DFT results

r2SCAN ΔSCF on r2SCAN+rVV10 geometries run on clean α-Al₂O₃(0001), surface O atom (bonded to H and 3 Al; 0.1 Å below the adsorbate-free surface's top heavy atom) beside reacted H2Se (split into HSe (on Al) and H (on O)), surface coverage 0.73 nm⁻² (remark: its lab check passed, but had no case like this; other products may be lower) finished: core-level O 1s binding energy (from the vacuum level of the adsorbate-free surface, calibrated to one measured line) = 537.80 eV, core-level O 1s binding-energy shift (relative to the substrate's own line) = 2.46 eV, initial-state part of the O 1s shift (relative to the substrate's own line) = 1.81 eV, final-state (screening) part of the O 1s shift (relative to the substrate's own line) = 0.65 eV